We ran HSE on monoclinic Rb2SnCl4F2 in #12 and found that its theoretical least direct gap is 4.79 eV, its theoretical band gap with spin-orbit coupling is 4.79 eV and its theoretical least direct gap with spin-orbit coupling is 4.79 eV. When triclinic AgBi2F12 in #2 is calculated with HSE, the theoretical least direct gap is 2.93 eV and the theoretical band gap with spin-orbit coupling is 2.85 eV. We ran HSE on hexagonal RbCr3Se3 in #176 and found that its theoretical least direct gap is 1.66 eV. When monoclinic lead(II) iodate in #14 is calculated with HSE, the theoretical least direct gap is 4.57 eV, the theoretical band gap with spin-orbit coupling is 4.32 eV and the theoretical least direct gap with spin-orbit coupling is 4.35 eV.